r2SCAN50+SOC run on monoclinic LuInO2F2 (Pc, monoclinic) (remark: doubtful: it includes the strain energy of another functional's geometry) finished: energy of mixing from InOF and LuOF in the P21/c structure = 19.65 meV/atom
r2SCAN50+SOC run on triclinic Lu3InO4F4 (P1, triclinic) (remark: doubtful: it includes the strain energy of another functional's geometry) finished: energy of mixing from InOF and LuOF in the P21/c structure = 12.12 meV/atom